{"formula": "FeVO4H", "sg": "P21/c", "xc": "r2SCAN+U", "volume [Å³ per atom]": 10}
{"formula": "RuMnO4", "sg": "P21/c", "xc": "r2SCAN+U", "largest atomic moment [μB]": 2.65, "magnetisation [T]": 0.00}